Simulation summary

Calculations on Si(100)-(2×1), with one Br on each dimer atom, after replacing 3.4 Br per nm² by F (1.18 nm² cell) with r²SCAN+rVV10 (remark: this method missed its lab check on level shifts) yield a highest occupied level of the slab's upper half (relative to vacuum) of -6.26 eV and a lowest unoccupied level of the slab's upper half (relative to vacuum) of -5.00 eV.
With r²SCAN, we obtain for interstitial H at the coincidence interface of Si-terminated CoSi2(111) with β-Si3N4(0001) (interfacial solute density of one atom per 0.49 nm², 4:1 surface cells in coincidence at 0°, Si3N4 side strained by -1.2% and -1.2%) (remark: this method missed its lab check; an idealized interface, with no sites tried inside the Si3N4; depends on the coverage, as the cell is narrow; may not be fully relaxed; the fracture surfaces are metastable; holds only for this coverage, as the guest rebuilds the face; includes a transfer of charge that parted faces wouldn't have) a Rice-Wang change in the work of separation per solute atom (negative if embrittling) (solute on the Si3N4 fracture surface) of -0.58 eV and a change in the work of separation per area (solute on the Si3N4 fracture surface) of -0.19 J/m².
With r²SCAN with a full core hole, we obtain for an O atom (neighbours Ga at 1.81 Å (which has 4 O), In at 2.09 Å (5 O), In at 2.15 Å (5 O), Zn at 2.37 Å (5 O)) in amorphous InGaZnO4 of low density (5.53 g/cm³) (defect-free, quenched sample 8, 1 eV broadening, energy scale calibrated to ZnO's measured peak) (remark: not checked against measurements; a learned potential made the glass) a peak cross-section of the O K-edge absorption (1st of 2 peaks) of 0.84 Mb and a peak cross-section of the O K-edge absorption (2nd of 2 peaks) of 1.01 Mb.
Calculations on a freestanding 1.22-nm-thick (100)-oriented thin film of cubic PtAl in P213 (10 at. layers, each face Al/Pt-term. and cut 0.92 Å above next Al/Pt layer, ordered Cl(ads) on top face, 4.2 at./nm², T = 300 K, I ∥ lower-conductance in-plane <100>) with PBEsol + non-self-consistent spin-orbit coupling on rescaled r²SCAN geometries (remark: not checked against measurements) yield a ballistic conductance per width of 3.70 G₀/nm, a ballistic conductance per cross-sectional area of 0.236 ×10¹⁵ S/m², a ratio to the bulk's ballistic conductance per area of 1.19, a ratio to the bulk's conductivity (at the same constant relaxation time) of 1.06 and a ratio to the clean film's ballistic conductance (along the same crystal direction) of 0.825.
With optB88-vdW//rev-vdW-DF2, we obtain for splitting of chemisorbed Ir(C2H4) into a iridium adatom and adsorbed C2H4 on Ir(100) (remark: the same calculation in rev-vdW-DF2 missed its lab check; an earlier saddle may be higher) an activation barrier from the adsorbed reactant of 0.69 eV.
With DD-PBE0 on HSE06 geometries, we obtain for C on O's site next to Sr on Hf's site in HfZrO4 in Pc (polar orthorhombic phase, Hf and Zr in alternate (001) planes, charge +1, spin 1/2, on the O site with 2 Hf and 2 Zr at a mean 2.19 Å, about C1 symmetry, nucleus: Hf with 6 O at 2.04 to 2.18 Å and 1 C at 2.36 Å, 2.36 Å from the atom with the most spin) (remark: this charge is never the stable one; the isotropic part lacks core polarization) an isotropic ¹⁷⁷Hf hyperfine coupling a of 4.21 MHz and an axial ¹⁷⁷Hf hyperfine coupling b (A∥ = a + 2b) of 4.07 MHz.
With r²SCAN ΔSCF, we obtain for a Mo atom (bonded to 1 O at 2.06 Å and 9 Mo at 2.59 to 3.24 Å; 4.3 Å from the defect's centre; in the electrode's outer plane) at N on O's site (1.0 Å outside the electrode's outer plane) in a stack of amorphous Al2O3 between Mo(110) electrodes with 6.2 more O per nm² (remark: atoms' shifts narrowly missed their lab check; one small model of the interface; the stack has a lower, rebuilt form; includes a wider rearrangement of the stack; atoms move off their sites) a core-level Mo 3d binding-energy shift (relative to the same atom without the defect) of -0.32 eV.
Calculations on the reaction CH3* + H* → CH4(g) (recombinative desorption) at two top atoms that face each other across a trough (Si-CH3 and Ge-H) on (110)-oriented Si with an otherwise H-saturated surface (cell area 1.25 nm²) with RPBE//r²SCAN+rVV10 (remark: not checked against measurements) yield a reaction energy (to the separated products) of 1.17 eV, a reaction energy (to the adsorbed products, before desorption) of 1.22 eV and a desorption energy of the gaseous product of -0.05 eV.
Calculations on Nb_2 on clean tetragonal W2N(001) (β-Mo2N structure) (most stable structure located, not reacted with the substrate) with r²SCAN+rVV10 (remark: this method missed its lab check; rests on an intact structure that is metastable against reacting with the surface; the slab's magnetism may be an artefact; the surface is metastable, as it has a lower form) yield a binding energy per atom against isolated adatoms (positive if bound) of 0.19 eV, an energy to detach one atom as an isolated adatom of 0.39 eV, an energy per atom relative to the bulk metal of 0.94 eV and a binding energy per atom against free atoms (positive if bound) of 5.82 eV.
Calculations on an O atom (bonded to 3 Hf at 1.99 to 2.05 Å; 2.8 Å from the defect's centre; 1.5 Å into the amorphous HfO2 from the SiO2/HfO2 interface nearest the channel's upper face) at an O vacancy (charge 0; 0.9 Å into the amorphous HfO2 from the SiO2/HfO2 interface nearest the channel's upper face) in a stack of film of HfO2 on SiO2-covered Si(110) with PBEsol ΔSCF on HSE06 geometries (remark: atoms' shifts narrowly missed their lab check; one small model of the interface) yield a core-level O 1s binding-energy shift (relative to the same atom without the defect) of -0.08 eV, an initial-state part of the O 1s shift (relative to the same atom without the defect) of 0.02 eV and a final-state (screening) part of the O 1s shift (relative to the same atom without the defect) of -0.10 eV.
With r²SCAN+rVV10//rev-vdW-DF2, we obtain for the reaction Rh(CH2CHCHCH2)(Cp)* → Rh(Cp)* + CH2CHCHCH2* on Rh(100) (remark: the same calculation in rev-vdW-DF2 missed its lab check; an adsorbate's ring lies on the surface, and has nearly left its metal; it probably has a faster way to split) an activation barrier from the adsorbed reactant of 0.67 eV.
With DD-PBE0 on HSE06 geometries, we obtain for Al_Hf-Lu_Hf in monoclinic hafnia in P21/c (charge -1, spin 1/2, about C1 symmetry, nucleus: Hf with 7 O at 2.07 to 2.21 Å, 3.17 Å from the atom with the most spin) (remark: this charge is never the stable one; the isotropic part lacks core polarization) an isotropic ¹⁷⁷Hf hyperfine coupling a of -8.07 MHz and an axial ¹⁷⁷Hf hyperfine coupling b (A∥ = a + 2b) of -0.35 MHz.
Calculations on the reaction B-N + H2S → B-SH + H-N of one molecule with one B-N bond in amorphous sp²-bonded BN (at one 1.42 Å bond picked as typical, with the attacked B bonded to 3 N, and the leaving N to 3 B at angles of 102° and 115° to the bond) with rev-vdW-DF2 on r²SCAN+rVV10 geometries (remark: not checked against measurements; the glass is a bond-switching model) yield an energy of the molecule beside the bond before it reacts (relative to the free gas and the empty glass) of 0.05 eV.
With PBEsol on rescaled r²SCAN geometries, we obtain for the Cu-S pair (Cu on Ru's site and S on Ru's site) in Ru in P63/mmc (96-site supercell, 2.86 Å apart, on lattice sites 2.71 Å apart, sharing 3 host neighbours) (remark: the same calculation in r2SCAN missed its lab check on indium's pairs in Cu and Ag) a binding energy (positive if they attract) of 0.302 eV.
Calculations on La_Zr-V_O in baddeleyite (zirconium dioxide) (charge -1, on the O site with 3 Zr at 2.05 to 2.16 Å, atom: Zr with 6 O at 2.05 to 2.31 Å, 2.2 Å from the defect) with HSE06 ΔSCF on r²SCAN geometries (remark: such values missed their lab check, which had only other elements) yield a core-level Zr 3d binding-energy shift (relative to the perfect crystal) of -1.66 eV.
With r²SCAN+rVV10, we obtain for the ligand transfer F* + Si(CH3)3(OCH3) → OCH3* + SiF(CH3)3, which hands OCH3 to a top Al atom (originally bonded to 3 O and 3 F) on fluorinated α-Al2O3 (0001) surface with an F coverage of 15.3 nm⁻² (1.37 nm² supercell) a zero-point correction to the activation barrier (from the adsorbed state) of -0.03 eV, a zero-point correction to the transition-state energy (relative to the separated reactants) of -0.03 eV and a zero-point correction to the adsorption energy before reaction of 0 eV.
With r²SCAN, we obtain for vacancy-mediated hafnium diffusion in hexagonal palladium silicide in P-62m (Pd-site substitutional–vacancy pair, vacancy also on the Pd site) a Bader charge of Hf (in the lowest state) of 1.79 e, a magnetic moment of Hf (in the lowest state) of 0 μB, a relaxation volume (in the lowest state) of -0.3 Å³, a shortest Hf-Pd distance (in the lowest state) of 2.80 Å and a shortest Hf-Si distance (in the lowest state) of 2.81 Å.
With HSE06, we obtain for Si_As-Si_As in zinc-blende gallium arsenide in F-43m (energetically preferred configuration in each charge state) a transition level above valence band (0/-1) of 0.09 eV, a pressure coefficient of the transition level's height above the valence band (0/-1) of 1 meV/GPa and a pressure coefficient of the transition level's depth below the conduction band (0/-1) of 116 meV/GPa.
With ωB97M-V/SMD//B3LYP-D4, we obtain for the aqueous cleavage of the Mo-O bond of MoO2(OH)-OMoO2OH (a cluster model of MoO3) by NH3 (3 further explicit waters, etchant at 1 mol/L, a path on which the metal first binds the new group) (remark: this method missed its lab check; B3LYP-D4 and ωB97M-V disagree, so the saddle may be misplaced; the metal has fewer neighbors than in many solids, so may react far more easily than its film; the metal may hold too few waters; ωB97M-V's barriers on metals are below measured ones; forms with a further bridge, which can be much lower, were left out) a gas-phase electronic part of the Gibbs energy barrier at 25 °C of -12.8 kJ/mol, a zero-point part of the Gibbs energy barrier at 25 °C of -7.8 kJ/mol and a thermal enthalpy part of the Gibbs energy barrier at 25 °C of 2.6 kJ/mol.
Calculations on yttrium in place of an tungsten atom in amorphous WSi2 (mean value over the sites sampled) with PBEsol on r²SCAN geometries (remark: not checked against measurements; a learned potential made the glass) yield a substitution energy (against bulk Y and bulk W) of 0.26 eV.
With HSE06 ΔSCF on r²SCAN+rVV10 geometries, we obtain for a C atom (bonded to 2 C and N) of intact adsorbed aniline on AlN(0001) slab with three F adatoms per four first-layer Al atoms (θ = 1.00 nm⁻²) (remark: its lab check passed, but had no case like this; the slab has an unscreened polarization field; the slab's own field lowers the top's lines by roughly 0.55 eV against the substrate's; a bond of the surface opens) a core-level C 1s binding energy (from the vacuum level of the adsorbate-free surface, calibrated to one measured line) of 292.91 eV.
Calculations on the ligand transfer F* + SOCl2 → Cl* + SOFCl, which hands Cl to a top Sc atom (originally bonded to 5 F) on 5-fold site on the ScF3(100) surface (1.62 nm² supercell) with ωB97M-V//r²SCAN+rVV10 (remark: r2SCAN+rVV10 missed its lab check on barriers; a lower path may exist) yield an activation barrier (from the adsorbed state) of 1.03 eV, a transition-state energy (relative to the separated reactants) of -0.27 eV, a reverse barrier (from the adsorbed products) of 0.59 eV and an overall barrier (largest rise from any state to a later one, desorption included) of 1.13 eV.
Calculations on the decomposition of adsorbed SiH3N(CH3)2 to adsorbed SiH2N(CH3)2 and adsorbed H on silicon-terminated TaSi2(10-12) with 11.8 preadsorbed silicon atoms per square nanometer (supercell area of 1.53 nm²) with rev-vdW-DF2 (remark: the saddle has no imaginary mode on a rigid slab) yield a Si-H distance in the transition state (breaking bond) of 1.63 Å, a net Bader charge on the adsorbate in the transition state of -0.40 e and a zero-point correction to the forward barrier of -0.07 eV.
Calculations on a Zn atom (bonded to 4 O; 3.07 Å from the defect) at an O vacancy holding one H (charge -1; as H on metal; the missing O was bonded to 2 In, 1 Ga and 1 Zn; nearest metals In at 2.0 Å, In at 2.2 Å, Zn at 2.5 Å, Ga at 3.0 Å and Zn at 3.1 Å) in non-crystalline In–Ga–Zn oxide with [In]:[Ga]:[Zn] = 2:1:3 with LAK on r²SCAN geometries (remark: such values missed their lab check; a learned potential made the glass; metals trap two of the electrons, and in HSE06 such forms are almost never as stable as charge +1) yield a quadrupole coupling C_Q of ⁶⁷Zn of -16.9 MHz.
Calculations on the 6-cation-layer rutile (P42/mnm) GeO2(101) slab in vacuum (double-sided adsorption, 5 HF per side per (2×1) cell of 46 Å²) with one-shot HSE06 on r²SCAN+rVV10 orbitals and geometries (remark: this method missed its lab check; some molecules are loosely bound and turn easily; sensitive to the arrangement of H; the k-mesh can miss a band edge) yield an ionisation energy (from the bulk band edge, face with the higher vacuum level) of 9.02 eV and an ionisation energy (from the bulk band edge, face with the lower vacuum level) of 8.50 eV.
With r²SCAN on r²SCAN+rVV10 geometries, we obtain for the reaction Si-O + H2 → Si-H + H-O of one molecule with one Si-O bond in a-SiOₓ (x = 1.5, Si44O66 model) (minimum over the sampled bonds of this type) (remark: barely checked against measurements; the glass is a bond-switching model; probably about 0.2 eV too low, to judge by coupled cluster on molecules) a transition-state energy (relative to the free gas and the empty glass) of 1.91 eV.
With harmonic transition-state theory on r²SCAN+rVV10//rev-vdW-DF2, we obtain for the decomposition of adsorbed MoBr4 to adsorbed MoBr3 and adsorbed Br on silicon-terminated Mo3Si(110) with 8.9 preadsorbed silicon atoms per square nanometer (supercell area of 1.35 nm²) (remark: the same calculation in rev-vdW-DF2 missed its lab check on clean surfaces' barriers; the saddle has no imaginary mode on a rigid slab; may be too fast, as any rise to the separated fragments isn't counted) a log10 of the reaction probability per collision from the gas (300 °C) of 0.0.
Calculations on a Ga dangling bond (backed by three N) near the interface of SiO2 on the polar faces of GaN (0.7 Å into the GaN from interface 1, the Ga face, (0001), of GaN against SiO2, total charge 0, reaction: Ga• + HF → Ga-F + H) with r²SCAN+rVV10 (remark: one path at one site in one model; not checked against measurements) yield a reaction energy from separated reactants to separated products of 0.50 eV.
With r²SCAN+rVV10, we obtain for a gain peak (mostly the O-H stretch of weakly hydrogen-bonded OH bonded to Hf and Si) in the infrared difference spectrum (after less before, reacting groups only, field normal to the surface, 20 cm-1 line width) of the step B-O-H* + HfCl4 → B-O-HfCl3* + HCl (earlier: BCl3 binds at O-H and loses Cl as HCl, then H2O replaces the grafted group's Cl with OH, releasing HCl (twice)) on OH-terminated α-cristobalite SiO2(101) with 4.9 single Si-OH groups per nm² (1.6 nm² surface cell) (remark: such values missed their lab check in r2SCAN+rVV10; the product may have lower forms) a harmonic wavenumber of 3614 cm-1.
Calculations on Pca2_1 ZrO2:Mg with 3.12% Mg on the cation sublattice and 1.56% compensating plus 3.12% uncompensated V_O on the O sublattice (0 GPa, Zr31MgO61 quasirandom supercell, single configuration, single domain, 1-axis on the long axis, 3-axis on the polarization vector as defined from cubic fluorite) with PBEsol (remark: not checked against measurements) yield a piezoelectric constant e31 of -0.61 C/m², a piezoelectric constant e32 of -1.28 C/m², a piezoelectric constant e15 of 0.04 C/m² and a piezoelectric constant e24 of 1.04 C/m².
Calculations on the etch step (*N)2(*NH)SiCl + HF(g) → (*N)2(*NH)SiF + HCl(g) (HF replacing Cl) on (0001) surface of β-Si3N4 terminated by NH2 (6.0 nm⁻²) and NH (6.0 nm⁻²) (cell area 1.50 nm²) with HSE06-D3(BJ)//r²SCAN+rVV10 with a ωB97M-V cluster correction (remark: not checked against measurements) yield an adsorption energy before reaction (negative if bound) of -0.77 eV.
With r²SCAN molecular dynamics, we obtain for the In primary knock-on atom (PKA) in cubic indium phosphide in F-43m (E_PKA = 11.9 eV, single run, coordination 4 P, 144-atom box, 0 K, recoil angle ≈3° to [111] and 3° to a PKA-to-neighbor bond vector, impact parameter b = 0.1 Å for P 2.5 Å ahead) a potential energy over the perfect crystal's (at 73.28 fs) of 8.69 eV, a potential energy over the perfect crystal's (at 114.93 fs) of 8.84 eV, a potential energy over the perfect crystal's (at 167.11 fs) of 9.66 eV, a potential energy over the perfect crystal's (at 250.59 fs) of 9.91 eV, a potential energy over the perfect crystal's (at 375.81 fs) of 9.65 eV and a potential energy over the perfect crystal's (at 558.42 fs) of 9.65 eV.